DFT results

We ran PBEsol+DMFT at 600 K on monoclinic hexavanadium tridecaoxide in C2/m, #12 and found that its smaller of the magnetic-ion shares of the valence and conduction band edge states in DMFT, taken as 0 when no gap exists or a wide band sets it is 0.00 %.